A Ge-on-Al substitution (Ge_Al) (site 2 of 5) in ordered AlP0.5As0.5 (P-3m1) (1 in 24) was studied in SevenNet-0 (machine-learned potential), where its energy of substitution equals 1.17 eV.
Within r2SCAN meta-GGA, the (10-10) facet of Re2Hf (P63/mmc) (4.5 Å film) is found to have an electron work function of 4.13 eV.
The (100) surface of GaAl4As5 (I-4) (13.5 Å film) was studied in PET-MAD-S 1.6+D3(BJ) (machine-learned potential), where its γ_surf equals 1.59 J m-2.
The (11-20) surface of alpha-GeTe (R3m) (4.2 Å film) was studied in DFT (PBE), where its avg. NN distance rNN equals 2.797 Å, its height difference between the highest and lowest nuclei in the film equals 2.195 Å and its min. internuclear distance equals 2.797 Å.